| formula | case | theory | remark | solute binding energy at the most stable site relative to a substitutional site in bulk CoSi, negative if bound [eV] |
|---|---|---|---|---|
| Cu substituting for Co at the coincidence interface of B20 CoSi(001) with Ti-terminated TiN(111) | one solute atom per 1.15 nm², matched at 6:15 surface cells, rotated by 0°, TiN strained by 1.5% and -2.4% | RPBE | not checked against measurements; an idealized interface, with no sites tried inside the TiN; the interface was relaxed in a higher electronic state | -0.63 |